First-principles data

trigonal SrCuO6I (space group P-31c, trigonal), -1% (0001) biaxial strain by PBEsol -> energy relative to the unstrained structure 2.014 meV atom⁻¹, mean in-plane stress σ_∥ (positive = tensile) -2.282 GPa
monoclinic Ba2BiTaO6 (space group C2/m, monoclinic) by PBEsol -> volume per atom 15.5 Å³ per atom
orthorhombic NiCuAl (space group Imma, orthorhombic), pressurized to 4.5 GPa by HSE06 (remark: doubtful: the k-mesh, or the interpolation on it, may be too coarse) -> D(E) averaged from about 0.2 eV below to about 0.2 eV above E_F 0.375 states/eV per atom
orthorhombic Pd5Ni4 (space group Immm, orthorhombic) by MEAM (force field) -> compression modulus 188 GPa
rhombohedral K3TaSeTe3 (space group R3m, rhombohedral), uniaxial strain ε = -1% along [0001] by PBEsol -> theoretical bandgap 1.27 eV
SrScS2 (space group R-3m), on the lattice of CaScS2 by HSE12s -> compression modulus 111 GPa
monoclinic Sc4AlSiNO8 (space group P21/c, monoclinic), fixed Y4AlSiNO8 cell by HSE06 -> theoretical lowest direct band-gap energy E_dir 5.112 eV
rhombohedral BFO (space group R3c, rhombohedral), -2% (11-20) biaxial strain by HSE06 -> theoretical lowest direct band-gap energy E_dir 3.447 eV, maximum atom-resolved spin moment 4.056 μB, energy relative to the unstrained structure 5.629 meV atom⁻¹, mean in-plane stress σ_∥ (positive = tensile) -3.644 GPa; vs measured: unstrained BiFeO3 (perovskite, R3c): ordered moment = 3.7 μB (for Fe, neutron diffraction)